HSE06 run on m-HfO2, point defect In_Hf, overall spin moment 2 μB when the defect charge is +1, 1 μB when it is 0 (remark: the same atoms are lower as another defect) finished: configuration-coordinate difference ΔQ between the q = +1 and q = 0 equilibrium geometries = 3.20 amu^½ Å, largest atomic displacement between the +1 and 0 charge states = 0.16 Å
r²SCAN+rVV10 run on H/Ni(100) with 1.0 H atoms nm⁻² adsorbed on the originally clean surface, 0.96 nm² slab cell (remark: from a provisional projection) finished: initial mean ICOHP of intact Ni–Ni backbonds, surface Ni later bonded to 1 added H = -1.15 eV, avg. ICOHP (Ni–Ni back bonds, intact), after modification, surface Ni bound to 1 added H = -1.06 eV
RPBE//rev-vdW-DF2 run on *CH2C(C)C(C)CH2O → *CH2C(C)C(C)CH2 + *O over Ru(0001) finished: intrinsic activation energy of the surface step, from the adsorbed reactant = 0.48 eV
LAK run on N on O's site in a stack of monoclinic HfO2(010) between TiN(001) electrodes with 3.7 more O per nm², 10.0 Å from the electrode's outer plane at interface 1, in the monoclinic HfO2, at a site bonded to 3 Hf, 9.4×10¹³ per cm² (remark: one site in one model; not checked against measurements) finished: formation energy with the electron reservoir at the electrode Fermi level and N2 and O2 molecules as the atomic reservoirs = 4.15 eV
ωB97M-V//ωB97X-D3(BJ) run on gaseous CFCl2Br, name: bromodichlorofluoromethane finished: vertical ionization potential = 11.04 eV
r²SCAN+rVV10 run on α-cristobalite SiO2(101) with 4.9 single silanols per nm², etch step (*O)3SiBr + H2O(g) → (*O)3Si(OH) + HBr(g) (H2O replacing Br), 1.63 nm² cell finished: pre-reaction highest occupied energy level of the slab with respect to vacuum = -7.97 eV, pre-reaction lowest unoccupied energy level of the slab with respect to vacuum = -1.59 eV, change Δp in the outward component of the cell's electric dipole moment from the starting surface to the activated complex = 0.10 e Å
RPBE//r²SCAN+rVV10 run on Cl/Ag(111) with 20.8 Cl atoms nm⁻² adsorbed on the originally clean surface, reaction Cl(g) → Cl(surface), 0.86 nm² slab cell (remark: r2SCAN+rVV10 missed its lab check; a rebuilt layer, which a real surface needn't reach) finished: mean differential reaction energy over the range from zero to this coverage = -2.10 eV
scalar-relativistic ωB97M-V run on free pair of neutral rubidium and bismuth atoms, most stable electronic state found, E = 0 for the dissociated atoms (remark: not checked against measurements) finished: interaction potential at an internuclear distance of 0.35 Å = 10440.3 eV, interaction potential at an internuclear distance of 0.4 Å = 7211.2 eV, interaction potential at an internuclear distance of 0.45 Å = 5071.3 eV, interaction potential at an internuclear distance of 0.5 Å = 3628.3 eV, interaction potential at an internuclear distance of 0.6 Å = 1996.9 eV, interaction potential at an internuclear distance of 0.7 Å = 1182.1 eV
r²SCAN-D4//ωB97X-D3(BJ) run on the gas-phase ion-pair formation e⁻ + BHCl → BCl⁺ + H⁻ + e⁻ (remark: not checked against measurements) finished: thermodynamic threshold energy at 0 K = 11.88 eV
PBE0-D3(BJ)/SMD//B3LYP-D4 run on aqueous cleavage of the Si-C bond of Si(OH)3-C≡CH (a cluster model of a low-k film, as made or after a plasma) by OH⁻, 1 M etchant, 3 more waters treated explicitly, associative channel (remark: this method missed its lab check; the change with temperature is unreliable) finished: log10 of the per-bond transition state theory rate in s⁻¹ at 80 °C in 1 M etchant = 3.1
HSE06 run on Ge, point defect Co_Ge, global-minimum configuration found for each charge state finished: V_rel (q = -2, EF = VBM) = 1.2 Å3, relaxation volume of the defect with charge -2, electron chemical potential at the CBM = -15.0 Å3, biaxial strain coefficient of the formation energy ((001) plane, tensile strain positive) in charge state -2, Fermi energy at the valence-band maximum = -7 meV/%, first derivative of the defect formation energy with respect to tensile strain, [110] uniaxial stress, q = -2, Fermi level pinned at the top of the valence band = -3 meV/%
PBEsol run on ZrSi (Cmcm), anti-site disordering, long-range order parameter S = 0.75, with 1 fully ordered and 0 fully disordered (remark: the lattice partly rebuilt itself on relaxing; a cell changed shape, which a film might not allow) finished: mass per unit volume = 5.54 g/cm^3, relative volume difference from the pristine crystal with the same number of sites (uncertain by 0.5 percentage points or more) = 3.6 %
CCSD(T)//PBE0-D3(BJ) run on the gas-phase reaction MoF6 → MoF5 + F finished: ΔHr(T = 298 K) = 351.7 kJ/mol
r²SCAN+rVV10 with HSE06 band edges run on GeAsSe (Pnna), Cl on Se's site, in the growth that favours it most, with chemical potentials relative to the elements of -1.43 eV for Cl and -0.5 eV for Se (remark: not checked against measurements) finished: charge-state +1 formation energy (EF at the VB maximum) = -0.15 eV, charge-state 0 formation energy (EF at the VB maximum) = 1.29 eV, charge-state -1 formation energy (EF at the VB maximum) = 2.81 eV, formation energy with the Fermi level at midgap = 0.99 eV
HSE06 on r²SCAN geometries run on amorphous oxide with a metal composition of In:Ga:Zn = 1:3:2, Ga atom (bonded to 4 O at 1.80 to 1.84 Å), defect-free, melt-quenched sample 1 (remark: such values missed their lab check; a learned potential made the glass) finished: ⁷¹Ga quadrupole coupling constant (C_Q) = 9.1 MHz
DD-r²SCAN run on C (Fd-3m), Sb on C's site, net spin 0 μB at charge +1 and 1 μB at charge 0 (remark: such values missed their lab check) finished: emission linewidth at 0 K for electron capture by the +1 charge state = 0.07 eV, photoluminescence linewidth at 0 K for recombination of a valence-band hole with the defect in charge state 0 = 0.27 eV
RPBE//rev-vdW-DF2 run on Al(Me-amd) adsorbed on Co(0001), Me-amd: N,N'-dimethylacetamidinate (remark: the same calculation in rev-vdW-DF2 missed its lab check) finished: formation energy relative to Al(s), CH4(g), NH3(g) and H2(g) = 3.65 eV
rev-vdW-DF2 run on 3-atom rhodium nucleus on the clean InP(110) surface, lowest energy found, reactions with the surface allowed (remark: the same calculation in r2SCAN+rVV10 missed its lab check; an atom lies within the surface; it reacts with the surface, and a lower structure may well be missing) finished: Eb = [n E_adatom/slab − E_cluster/slab − (n − 1) E_slab]/n = 1.09 eV, formation energy per atom relative to the bulk metal = 0.35 eV, energy released per atom on forming the adsorbed cluster from free gas-phase atoms (positive if exothermic) = 5.76 eV
LAK on r²SCAN geometries run on amorphous In-Ga oxide (In:Ga = 1:2), O atom (bonded to 1 In and 2 Ga; 3.17 Å from the defect) at an O vacancy holding two H (charge +2; as one H on metal and a hydroxyl; the missing O was bonded to 1 In and 2 Ga; nearest metals Ga at 1.8 Å, In at 2.1 Å, Ga at 2.2 Å, In at 3.3 Å and Ga at 3.6 Å) (remark: such values missed their lab check; a learned potential made the glass; the structure isn't a minimum in HSE06) finished: ¹⁷O quadrupolar coupling constant C_Q = -5.21 MHz
PBEsol run on Au monomer on Ir(111) (remark: the same calculation in r2SCAN+rVV10 missed its lab check on barriers) finished: minimum activation energy for surface diffusion by hopping = 0.174 eV
RPBE//rev-vdW-DF2 run on the reaction CHOH* → CH* + OH* on Al/Rh-terminated RhAl(110) (remark: not checked against measurements) finished: reaction energy with each species adsorbed separately = -0.19 eV
r²SCAN run on Rh (Fm-3m), free-standing 0.19 nm thick (100) film, 1 atomic layer (remark: not checked against measurements; magnetic here, unlike the bulk, perhaps spuriously) finished: formation energy per atom relative to the parent bulk crystal at 0 K = 2.364 eV atom⁻¹, excess energy per unit nominal surface area at 0 K = 2.62 J m-2
B3LYP-D4/C-PCM run on the first transition state in the aqueous cleavage of the Si-N bond of Si(NH2)3-NHSiH3 (a cluster model of silicon nitride) by water (helped by F⁻), 3 further explicit waters, etchant at 1 mol/L, associative path; at this point: Si-O forms and 2 H transfers finished: Si–N_LG distance (LG: leaving group) = 1.753 Å, magnitude of the imaginary vibrational frequency = 1047 1/cm, Si···O distance for the bond being formed = 1.874 Å, angle between the incoming and leaving groups at the reaction center = 89 deg
DD-RSH-CAM run on ferroelectric LiTaO3 (R3c), point defect B_O (remark: a further charge may be stable) finished: max. stable charge state q = 5 e, lowest stable charge state = -3 e
r²SCAN+rVV10 run on amorphous phase of Hf2Si2O5N2, reaction Hf-N + HF → Hf-F + H-N of one molecule with one Hf-N bond, one typical 2 Å bond, attacked Hf coordination: 5 O + 1 N, leaving N coordination: 2 Si + 1 Hf, angles to the bond at that N: 100°, 139° (remark: this method missed its lab check on reaction energies; a learned potential made the glass; other bonds change too; the search is unsure in glasses with a metal; the molecule splits at another bond first; the attacked bond doesn't fully break) finished: reaction energy ΔE referenced to the isolated molecule and the bare glass, negative if favorable = -0.68 eV
r²SCAN+rVV10 run on bare W(110), F atom (bonded to Si, and to W of the surface; F-Si 1.84 Å, F-surface W 2.12 Å; one of 2 alike) of intact adsorbed SiF4, coverage 0.88 per nm² (remark: partly dissociated, with a bond stretched by over 18%; at best metastable, as a reacted form is lower) finished: vertical position with respect to the top non-H surface atom prior to adsorption = 2.2 Å
transition-state theory on rev-vdW-DF2//r²SCAN+rVV10 (no better than guessing on published processes) run on clean platinum (111) versus OH-terminated amorphous SiO2 (4.1 OH/nm²), initial uptake of HfCl4 after the inhibitor aniline (100 Pa; a layer with a one-molecule gap in each cell wherever it stays), under 10 Pa of precursor (remark: this method missed its lab check on sticking probabilities; first steps on ideal surfaces, not a film's selectivity; one patch of a glass that a learned potential made; the limits are for a further step that takes 1 s or no time; the slab has a lower form; this approach missed its lab check on selectivity) finished: lower limit of the common logarithm of the Pt(111)-to-SiO2 uptake-rate ratio at 350 °C = -4.3, orders of magnitude by which uptake on Pt(111) is faster than on SiO2 at 350 °C, upper limit = 1.0
rev-vdW-DF2//r²SCAN+rVV10 run on SiH3(NiPr2) adsorbate on a fluorinated m-ZrO2(-111) slab, 18.0 F atoms/nm², molecular adsorbate, areal density 0.75 nm⁻² (remark: not checked against measurements; the surface is metastable, as it has a lower form; a bond of the surface opens) finished: energy of adsorption, negative when adsorption is favorable = -0.77 eV
rev-vdW-DF2//r²SCAN+rVV10 run on amorphous InGaZnO4 with 6.9 OH/nm², full inhibitor layer of (dimethylamino)trimethylsilane (bound by SiMe3(NMe2) + H* → SiC3H9* + C2H7N), 1.16 nm² supercell, coverage of 3.4 molecules/nm² (remark: r2SCAN+rVV10 missed its lab check on layers' densities and losses; one patch of a glass that a learned potential made; the slab has a lower form) finished: total reaction energy of the layer divided by its number of molecules = -0.76 eV, ΔE for re-adding the most weakly bound molecule to the layer = -0.38 eV
PBEsol on r²SCAN geometries run on ZnTe (F-43m), slip by 1/2[1-10] on (111), in the shuffle set (remark: not checked against measurements) finished: unstable stacking energy, atoms relaxed only perpendicular to the fault plane = 718 mJ/m²
DD-r²SCAN run on corundum (Al2O3), point defect Cr_Al, global-minimum configuration found for each charge state (remark: not checked against measurements) finished: V_rel (q = +1, EF = VBM) = 1.9 Å3, relaxation volume of the defect with charge +1, electron chemical potential at the CBM = 9.9 Å3
r²SCAN run on zinc-blende GaAs (F-43m), interstitial O, in the lowest form on its migration path (remark: this method missed its lab check) finished: defect relaxation volume for q = 0 = 13.3 Å3